{"formula": "Y4Co3Pt", "sg": "P4/mmm, #123", "xc": "r2SCAN meta-GGA", "magnetization M [μB per atom]": 0.23}
{"formula": "melilite-type Sr2MnGe2OS6", "case": "FM", "xc": "LDA+U", "magnetization M [μB per atom]": 0.42}
{"formula": "SrMnHgGa2", "sg": "P4/mmm, #123", "xc": "rSCAN", "magnetization M [μB per atom]": 0.30}
{"formula": "CrPSiO", "sg": "Pmc21, #26", "case": "AFM ↑↓↑↓", "xc": "HSE06 hybrid DFT", "magnetization M [μB per atom]": 0.00}
{"formula": "MnPd4CuGa2", "sg": "P4/mmm, #123", "case": "P = 6 GPa", "xc": "v2-sregTM", "magnetization M [μB per atom]": 0.00}
{"formula": "FeCoPd4Ni10", "sg": "C2/m, #12", "case": "uniaxial [010] strain of -1%", "xc": "HSE06 hybrid DFT", "magnetization M [μB per atom]": 0.94}
{"formula": "Pr2O2Te", "sg": "P-3m1", "xc": "WC", "magnetization M [μB per atom]": 0.80}
{"formula": "Y2MnIr4As3", "sg": "P-4m2", "xc": "GGA-PBEsol", "remark": "not the ground state", "magnetization M [μB per atom]": 0.18}
{"formula": "RuCo2NiAl4", "sg": "P4/mmm, #123", "case": "+1.2% (100) biaxial strain", "xc": "GGA-PBEsol", "magnetization M [μB per atom]": 0.01}
{"formula": "Fe3Co2Mn", "sg": "P-3m1, #164", "xc": "revTPSS", "magnetization M [μB per atom]": 2.36}
{"formula": "NpOI", "sg": "P4/nmm, #129", "xc": "DFT-LDA", "magnetization M [μB per atom]": 1.33}
{"formula": "V2ReS4Se2", "sg": "P3m1, #156", "case": "same cell size and shape as Ta2ReS4Se2", "xc": "HSE06+D3(BJ)", "magnetization M [μB per atom]": 0.33}
{"formula": "Ni2Cu", "sg": "P-3m1, #164", "xc": "AM05", "magnetization M [μB per atom]": 0.29}
{"formula": "Cu7Fe", "sg": "Fm-3m, #225", "xc": "PBEsol+SOC", "remark": "not the ground state", "magnetization M [μB per atom]": 0.31}
{"formula": "CrGa", "sg": "Fd-3m, #227", "xc": "DFT-LDA", "magnetization M [μB per atom]": 0.00}
{"formula": "Mo2VTe6", "sg": "C2/m, #12", "xc": "optB88-vdW", "magnetization M [μB per atom]": 0.18}
{"formula": "RhCo6Pt", "sg": "P4/mmm", "case": "-4.5% biaxial strain in the (100) plane, other dimensions held", "xc": "r2SCAN meta-GGA", "magnetization M [μB per atom]": 1.55}
{"formula": "GdCuSTe", "sg": "R-3m, #166", "xc": "PBEsol+SOC", "magnetization M [μB per atom]": 1.74}
{"formula": "TiVAs", "sg": "P-62m, #189", "case": "same cell size and shape as TiCrAs", "xc": "MS-B86bl", "magnetization M [μB per atom]": 0.41}
{"formula": "RbPuCO5", "sg": "P63/mmc, #194", "xc": "LDA+U", "remark": "doubtful: it relaxed to a cell whose proportions differ from the given one's by over 8%", "magnetization M [μB per atom]": 0.38}
{"formula": "InFe5S8", "sg": "C2/m, #12", "xc": "vdW-DF2", "magnetization M [μB per atom]": 0.13}
{"formula": "RbCo3O6", "sg": "C2/m", "case": "+1% biaxial strain in the (010) plane", "xc": "HSE06 hybrid DFT", "magnetization M [μB per atom]": 0.20}
{"formula": "Cr4GeC2As", "sg": "P-6m2, #187", "xc": "HSE06 hybrid DFT", "magnetization M [μB per atom]": 1.41}
{"formula": "NbMoRuCo", "sg": "F-43m, #216", "case": "uniaxial [111] strain of +2.4%", "xc": "r2SCAN meta-GGA", "magnetization M [μB per atom]": 0.75}